Simulation summary

- Ca2Ir3Sn5 (space group Cmc21, #36): r²SCAN mean Bader charge (Ca) 1.37 e, mean Bader charge (Ir) -1.50 e, mean Bader charge (Sn) 0.35 e
- InAlTe2 (space group I-42d): HSE06 computed band gap 1.64 eV
- NdZn11 (space group I41/amd, #141): r²SCAN (remark: metallic, and in good metals electrons carry most of the heat) bulk over shear modulus 1.64, longitudinal sound speed 4.72 km/s, transverse sound speed 2.74 km/s, mean sound speed 3.04 km/s, Debye temperature 363 K, minimum lattice thermal conductivity 0.91 W/(m K)
- La3ScS6 (space group R-3, #148): r²SCAN+rVV10 energy above hull 77 meV/atom, cohesive energy 5.94 eV/atom, density 3.97 g/cm³
- NaVOF4 (space group P21/c, #14): r²SCAN energy above hull 0.0 meV/atom, cohesive energy 4.72 eV/atom, density 2.98 g/cm³
- KUSi2O7 (space group P4/mbm, #127): r²SCAN+U shifted to the HSE06 gap onset of direct absorption at 1 per μm 5.22 eV, computed onset above band gap 1.21 eV, onset of direct absorption at 10 per μm 5.41 eV, direct absorption at 589 nm 0.00 per μm, efficiency of an ideal solar cell 0.5 μm thick by direct absorption 0.0 %
- Zr2Ru5B2P (space group P4/mbm, #127): r²SCAN colour CIELAB (L*) 77, colour CIELAB (a*) -1, colour CIELAB (b*) 1, colour CIELAB (C*) 2
- Bi2(SO4)(TeO3)2 (space group C2/c, #15): r²SCAN bulk over shear modulus 1.74, longitudinal sound speed 3.33 km/s, transverse sound speed 1.90 km/s, mean sound speed 2.11 km/s, Debye temperature 255 K, minimum lattice thermal conductivity 0.65 W/(m K)